{"formula": "Al5P2As3", "sg": "Imm2", "xc": "GFN1-xTB (tight binding)", "B0 [GPa]": 68}
{"formula": "CdPbSeTe", "sg": "P3m1", "xc": "PBEsol", "density [g/cc]": 6.001, "average nearest-neighbor distance ⟨dNN⟩ [Å]": 2.749, "a-axis lattice constant [Å]": 4.623, "c-axis lattice parameter [Å]": 7.868, "average distance from the Pb site to its 4 nearest neighbors [Å]": 2.974}
{"formula": "L12 PdNi3", "sg": "Pm-3m", "xc": "PBEsol", "mean density of states in a window of roughly ±0.2 eV centred on EF [states/eV per atom]": 1.638, "⟨vF⟩ [10⁵ m/s]": 2.604, "degree of spin polarisation around EF [%]": -76.92, "VRH shear modulus G [GPa]": 95.75, "modulus of elasticity (Hill average) [GPa]": 250.3, "elastic stiffness constant C11 [GPa]": 298.6}
{"formula": "Sn4STe3", "sg": "Pm", "xc": "PBEsol", "calculated energy gap [eV]": 0.00}
{"formula": "Cd3SeTe2", "sg": "P3m1", "xc": "PBEsol", "ΔHf [eV per atom]": -0.42}
{"formula": "Al3P2As", "sg": "I-4m2", "xc": "PBE", "V/N [Å³ per atom]": 21.7}
{"formula": "hexagonal ZnSe", "case": "biaxial ε∥ = -3%, (0001) plane", "xc": "PBE0@PBE", "calculated energy gap [eV]": 2.94, "lab value": "unstrained ZnSe (wurtzite, P63mc): band gap 2.8 eV (0 K, direct)"}
{"formula": "ZrV4N5", "sg": "Immm", "xc": "r2SCAN", "calculated energy gap [eV]": 0.00}
{"formula": "perovskite NaSbO3", "sg": "Pnma", "case": "relaxed from Pna2_1", "xc": "PBEsol", "ΔHf [eV per atom]": -1.57}
{"formula": "SnGeO4", "sg": "P2_1/c", "case": "+1% biaxial strain parallel to (001), zero out-of-plane strain", "xc": "PBEsol", "elastic strain energy [meV atom⁻¹]": 2.539, "⟨σ∥⟩ (tension positive) [GPa]": 4.230}
{"formula": "ZrMoS4", "case": "sheet", "xc": "PBEsol", "a-axis lattice constant [Å]": 3.300, "unit-cell edge length b [Å]": 5.841, "average nearest-neighbor distance ⟨dNN⟩ [Å]": 2.437, "separation of the outermost nuclei along the surface normal [Å]": 3.185, "minimum distance from Zr to its nearest neighbors [Å]": 2.513, "longest Zr–X distance (X = first-shell neighbor) [Å]": 2.594}
{"formula": "NaCl-type TlI", "xc": "LDA", "B0 [GPa]": 22, "lab value": "TlI (Cmcm): bulk modulus 17.1 GPa"}
{"formula": "Hf5CN4", "sg": "I4/mmm", "case": "-3% uniaxial strain parallel to [110]", "xc": "PBE", "mean density of states in a window of roughly ±0.2 eV centred on EF [states/eV per atom]": 0.273, "elastic strain energy [meV atom⁻¹]": 20.75, "axial stress under uniaxial loading (tensile positive) [GPa]": -19.87}
{"formula": "Pt2SSe3", "case": "nanosheet", "xc": "r2SCAN", "remark": "doubtful", "E_vac − E_CBM [eV]": 4.29}
{"formula": "Heusler LiAg2In", "case": "+2% uniaxial strain parallel to [111]", "xc": "CHGNet 0.3.0 (machine-learned potential)", "elastic strain energy [meV atom⁻¹]": 0.528, "axial stress under uniaxial loading (tensile positive) [GPa]": 0.532}
{"formula": "h-ScN", "sg": "P6_3/mmc", "xc": "PBEsol", "Debye characteristic temperature from elastic data [K]": 615.6, "lab value": "ScN (Fm-3m): Debye temperature 721 K"}